First-principles data

At the r²SCAN level, Al4Au3CuY2 (space group P-4m2) shows a single-crystal elastic constant C11 of 165 GPa, a single-crystal elastic constant C12 of 66.1 GPa, a single-crystal elastic constant C13 of 95.5 GPa, a single-crystal elastic constant C33 of 156 GPa, a single-crystal elastic constant C44 of 39.8 GPa and a single-crystal elastic constant C66 of 36.7 GPa. At the r²SCAN level, Ni5RhSc6 (space group Cmmm) shows a single-crystal elastic constant C11 of 189 GPa, a single-crystal elastic constant C12 of 84.5 GPa, a single-crystal elastic constant C13 of 91.6 GPa, a single-crystal elastic constant C22 of 189 GPa, a single-crystal elastic constant C23 of 91.3 GPa and a single-crystal elastic constant C33 of 180 GPa. At the r²SCAN level, monoclinic La2O5Si shows a single-crystal elastic constant C44 of 52.8 GPa, a single-crystal elastic constant C55 of 67.5 GPa, a single-crystal elastic constant C66 of 57.0 GPa, a single-crystal elastic constant C15 of 1.1 GPa, a single-crystal elastic constant C25 of 13.9 GPa and a single-crystal elastic constant C35 of 8.0 GPa. According to r²SCAN+rVV10, alpha-As2Se3 has a single-crystal elastic constant C46 of 2.1 GPa. At the r²SCAN level, Mn3RuSc2 (space group C2/m) shows a single-crystal elastic constant C44 of 61.7 GPa, a single-crystal elastic constant C55 of 61.8 GPa, a single-crystal elastic constant C66 of 45.2 GPa, a single-crystal elastic constant C15 of -14.1 GPa, a single-crystal elastic constant C25 of 11.9 GPa and a single-crystal elastic constant C35 of -0.7 GPa. At the r²SCAN level, AsCaP2 (space group P-1) shows a single-crystal elastic constant C11 of 131 GPa, a single-crystal elastic constant C12 of 27.8 GPa, a single-crystal elastic constant C13 of 24.2 GPa, a single-crystal elastic constant C22 of 81.4 GPa, a single-crystal elastic constant C23 of 30.6 GPa and a single-crystal elastic constant C33 of 103 GPa. According to r²SCAN, Ge4La3Ru4 (space group I-43m) has a single-crystal elastic constant C11 of 194 GPa, a single-crystal elastic constant C12 of 96.8 GPa and a single-crystal elastic constant C44 of 40.9 GPa. According to r²SCAN+U, CoO14S2Tb2Te2 (space group P-1) has a single-crystal elastic constant C45 of 4.1 GPa, a single-crystal elastic constant C46 of -4.2 GPa and a single-crystal elastic constant C56 of 8.0 GPa. According to r²SCAN+rVV10, C10H16CdN2O4S4 (space group P-1) has a single-crystal elastic constant C11 of 43.4 GPa, a single-crystal elastic constant C12 of 9.6 GPa, a single-crystal elastic constant C13 of 9.4 GPa, a single-crystal elastic constant C22 of 26.3 GPa, a single-crystal elastic constant C23 of 12.1 GPa and a single-crystal elastic constant C33 of 19.4 GPa. According to r²SCAN, V2O3(SO4)2 (space group P21/c) has a single-crystal elastic constant C44 of 44.2 GPa, a single-crystal elastic constant C55 of 28.7 GPa, a single-crystal elastic constant C66 of 30.8 GPa, a single-crystal elastic constant C15 of 12.1 GPa, a single-crystal elastic constant C25 of 7.4 GPa and a single-crystal elastic constant C35 of 10.1 GPa. At the r²SCAN level, CaPPd (space group I41md) shows a single-crystal elastic constant C11 of 131 GPa, a single-crystal elastic constant C12 of 52.5 GPa, a single-crystal elastic constant C13 of 76.9 GPa, a single-crystal elastic constant C33 of 179 GPa, a single-crystal elastic constant C44 of 35.0 GPa and a single-crystal elastic constant C66 of 35.1 GPa. At the r²SCAN+rVV10 level, AgIn5Te4Se4 (space group P-42m) shows a single-crystal elastic constant C11 of 45.6 GPa, a single-crystal elastic constant C12 of 29.0 GPa, a single-crystal elastic constant C13 of 24.0 GPa, a single-crystal elastic constant C33 of 37.6 GPa, a single-crystal elastic constant C44 of 18.4 GPa and a single-crystal elastic constant C66 of 23.7 GPa. According to r²SCAN+rVV10, HfSiTe4 (space group Cmc21) has a single-crystal elastic constant C11 of 96.8 GPa, a single-crystal elastic constant C12 of 14.3 GPa, a single-crystal elastic constant C13 of 15.0 GPa, a single-crystal elastic constant C22 of 32.1 GPa, a single-crystal elastic constant C23 of 16.0 GPa and a single-crystal elastic constant C33 of 84.3 GPa. At the r²SCAN level, KMo2O8Tb (space group Pbcn) shows a single-crystal elastic constant C11 of 105 GPa, a single-crystal elastic constant C12 of 20.9 GPa, a single-crystal elastic constant C13 of 29.7 GPa, a single-crystal elastic constant C22 of 32.3 GPa, a single-crystal elastic constant C23 of 24.3 GPa and a single-crystal elastic constant C33 of 73.6 GPa. At the r²SCAN level, Ba2MgIr4Ge4 (space group Cmcm) shows a single-crystal elastic constant C11 of 210 GPa, a single-crystal elastic constant C12 of 68.6 GPa, a single-crystal elastic constant C13 of 102 GPa, a single-crystal elastic constant C22 of 161 GPa, a single-crystal elastic constant C23 of 48.9 GPa and a single-crystal elastic constant C33 of 234 GPa. At the r²SCAN level, Ga2MnPt9 (space group P4/mmm) shows a single-crystal elastic constant C11 of 307 GPa, a single-crystal elastic constant C12 of 201 GPa, a single-crystal elastic constant C13 of 196 GPa, a single-crystal elastic constant C33 of 310 GPa, a single-crystal elastic constant C44 of 91.7 GPa and a single-crystal elastic constant C66 of 99.2 GPa. According to r²SCAN, CaNi2Zn3 (space group P6/mmm) has a single-crystal elastic constant C11 of 144 GPa, a single-crystal elastic constant C12 of 68.2 GPa, a single-crystal elastic constant C13 of 71.7 GPa, a single-crystal elastic constant C33 of 175 GPa and a single-crystal elastic constant C44 of 40.9 GPa. At the r²SCAN level, thortveitite-type As2Cd2O7 shows a single-crystal elastic constant C11 of 180 GPa, a single-crystal elastic constant C12 of 73.0 GPa, a single-crystal elastic constant C13 of 88.3 GPa, a single-crystal elastic constant C22 of 132 GPa, a single-crystal elastic constant C23 of 96.2 GPa and a single-crystal elastic constant C33 of 145 GPa. At the r²SCAN level, CaO3 (space group Aea2) shows a single-crystal elastic constant C44 of 26.5 GPa, a single-crystal elastic constant C55 of 37.4 GPa and a single-crystal elastic constant C66 of 46.9 GPa. According to r²SCAN, O4RuSb (space group P21/c) has a single-crystal elastic constant C46 of -54.6 GPa. At the r²SCAN level, Ca2O6RuSc (space group P21/c) shows a single-crystal elastic constant C44 of 95.6 GPa, a single-crystal elastic constant C55 of 80.0 GPa, a single-crystal elastic constant C66 of 104 GPa, a single-crystal elastic constant C15 of -2.4 GPa, a single-crystal elastic constant C25 of 1.5 GPa and a single-crystal elastic constant C35 of -1.3 GPa. According to r²SCAN, AlCu2Hf (space group P63/mmc) has a single-crystal elastic constant C11 of 258 GPa, a single-crystal elastic constant C12 of 97.5 GPa, a single-crystal elastic constant C13 of 86.0 GPa, a single-crystal elastic constant C33 of 263 GPa and a single-crystal elastic constant C44 of 80.2 GPa. At the r²SCAN level, PtScF6 (space group P-1) shows a single-crystal elastic constant C45 of -2.6 GPa, a single-crystal elastic constant C46 of 6.9 GPa and a single-crystal elastic constant C56 of 21.0 GPa. According to r²SCAN, Cr2Mo (space group Fd-3m) has a single-crystal elastic constant C11 of 302 GPa, a single-crystal elastic constant C12 of 259 GPa and a single-crystal elastic constant C44 of 116 GPa.